Computed values

Calculations on GeSi2 [I-4m2] (+0.5% isotropic strain within the (001) plane) with PBEsol yield a volume per atom of 21.1 A^3/atom.

Calculations on AuSe2NbO7 [Cmcm] with r2SCAN+D3(BJ) (remark: doubtful) yield a theoretical E_gap of 0.85 eV.

Calculations on MnFe2Co [Pmmm] with LDA (VWN) yield a DOS near E_F (about ±0.2 eV) of 1.985 states/eV per atom, an average Fermi velocity of 2.302 10⁵ m/s and a largest atomic spin magnetic moment of 0.000 μ_B.

With LDA, we obtain for WPtSe4 [P2/m] a volume per atom of 20.3 A^3/atom.

With PET-OMat-S (machine-learned potential), we obtain for Ag2CuO2 [R-3m] a single-crystal elastic constant C44 of 8.53 GPa, a Voigt-Reuss-Hill Poisson ratio ν_VRH of 0.415, an aggregate compressional wave velocity V_P of 4.259 km/s, a polycrystalline shear wave velocity of 1.625 km/s and a θ_D^el of 236.7 K.

Calculations on Si7C [P-43m] (-1.6% biaxial strain in the (111) plane) with PBEsol yield a cell parameter a of 5.121 Å, a theoretical density of 2.580 g/cm3, an average nearest-neighbour interatomic distance of 2.101 Å, a smallest first-neighbour distance of silicon of 1.978 Å, a distance from Si to its farthest first-shell neighbor of 2.322 Å and a strain perpendicular to the (111) plane of 0.799 %.

Calculations on SnCdGe2As4 [Cm] with PET-OMat-S (machine-learned potential) yield a lowest zone-center optical phonon frequency (negative if imaginary) of 27.45 cm^-1.

Calculations on ordered Sn0.4Ge0.6Te [C2/m] with rev-vdW-DF2 yield a volume per atom of 30.3 A^3/atom.

Calculations on ordered Na0.5Li0.5MgPdH3 [P-3m1] with PBE yield a volume per atom of 11.8 A^3/atom.

Calculations on BaCdAsF [P4/nmm] (ε_[001] = +1%, uniaxial) with rev-vdW-DF2 yield a volume per atom of 24.1 A^3/atom.

Calculations on Sr2NbInO6 [Fm-3m] (at a pressure of 3 GPa) with PBEsol yield a theoretical minimum direct band gap of 3.699 eV.

With PBEsol, we obtain for Mg6S5Se [P3m1] (+1% isotropic strain within the (10-10) plane) a unit-cell edge length c of 19.84 Å, a theoretical density of 2.285 g/cm3, an average nearest-neighbour interatomic distance of 2.463 Å, a smallest first-neighbour distance of selenium of 2.528 Å, a distance from Se to its farthest first-shell neighbor of 2.585 Å and a strain perpendicular to the (10-10) plane of -1.070 %.

With rev-vdW-DF2, we obtain for GePbCSn [P3m1] a DOS near E_F (about ±0.2 eV) of 0.306 states/eV per atom.

With PBE+D3(BJ), we obtain for tetrachlorotitanium (TiCl4) [P2/c] a theoretical E_gap of 2.40 eV.

Calculations on Heusler Ni2MnSn [Fm-3m] (+0.8% isotropic strain within the (111) plane) with MACE-MPA-0 (machine-learned potential) yield an energy difference ΔE with respect to the unstrained lattice of 1.663 meV per atom and an average in-plane normal stress (+ tensile, − compressive) of 2.351 GPa.

Calculations on ordered Mg0.5Cd0.5O [P4/nmm] with mBJ yield a hole conductivity effective mass (directional harmonic mean) of 0.886 m_0.

Calculations on HfTaMoC3 [C2/c] (ε_[010] = +2%, uniaxial) with PBE yield a DOS near E_F (about ±0.4 eV) of 0.407 states/eV per atom, an energy difference ΔE with respect to the unstrained lattice of 5.973 meV per atom and a longitudinal stress in uniaxial tension (+) or compression (−) of 8.198 GPa.

Calculations on AlScTa2O8 [P2] (at a pressure of 4 GPa) with PBEsol yield a volume per atom of 10.6 A^3/atom.

Calculations on W8CoCuSi2 [P422] with PBEsol yield a DOS near E_F (about ±0.4 eV) of 0.587 states/eV per atom, a spin polarization near the Fermi level of 0.82 % and a largest atomic spin magnetic moment of 0.143 μ_B.

Calculations on W3P [I-42m] with PBEsol yield a DOS near E_F (about ±0.4 eV) of 0.593 states/eV per atom.

Calculations on ordered InSe0.5S0.5 [P-6m2] with PBE+D3(BJ) yield a hole conductivity effective mass (directional harmonic mean) of 0.177 m_0, a G_Hill of 15.08 GPa, a Hill-averaged Young's modulus of 38.46 GPa, a single-crystal elastic constant C11 of 68.00 GPa and a single-crystal elastic constant C12 of 22.95 GPa.

With AM05, we obtain for MnZnO2 [I41/amd] a DOS near E_F (about ±0.2 eV) of 0.084 states/eV per atom, a spin polarization near the Fermi level of 58.65 % and a largest atomic spin magnetic moment of 4.432 μ_B.

With GW (G₀W₀@PBE), we obtain for Sb2SSeTe [R3m] a theoretical E_gap of 0.64 eV.

With PBEsol, we obtain for CdSnSiGeO7 [P1] (+2.4% uniaxial strain along [010], other dimensions held) an energy difference ΔE with respect to the unstrained lattice of 4.485 meV per atom and a longitudinal stress in uniaxial tension (+) or compression (−) of 5.163 GPa.

Calculations on CuCdSb [F-43m] with PBEsol yield a lowest zone-center optical phonon frequency (negative if imaginary) of 109.2 cm^-1.

Calculations on bismuth disulfide (BiS2) [C2/m] (ε_[100] = +0.8%, uniaxial) with PBE yield a CBM effective mass of 0.36 m_0.

Calculations on Pb2SnTiO6 [Fm-3m] with PBEsol+U (remark: doubtful) yield a hole conductivity effective mass (directional harmonic mean) of 1.548 m_0.

Calculations on H2SeO4 [P212121] with r2SCAN+D3(BJ) yield a CBM effective mass of 0.62 m_0.

With PET-OMAD-S (machine-learned potential), we obtain for Cu7Zn [P2/m] an E_f of -0.03 eV per atom.

With PBEsol, we obtain for ordered In0.5Al0.5As0.25Sb0.75 [Pmm2] (+0.8% isotropic strain within the (100) plane) a cell parameter a of 4.381 Å, a b-axis lattice constant of 4.461 Å, a unit-cell edge length c of 12.46 Å, a theoretical density of 4.934 g/cm3, an average nearest-neighbour interatomic distance of 2.659 Å and a smallest first-neighbour distance of indium of 2.684 Å.

Calculations on FePt2Ni9 [Cmmm] with LDA yield a DOS near E_F (about ±0.4 eV) of 1.394 states/eV per atom, a spin polarization near the Fermi level of -47.24 % and a largest atomic spin magnetic moment of 2.831 μ_B.

With SevenNet-0 (machine-learned potential), we obtain for CdCrSe2 [R3m] (ε_[11-20] = -2%, uniaxial) a volume per atom of 27.0 A^3/atom.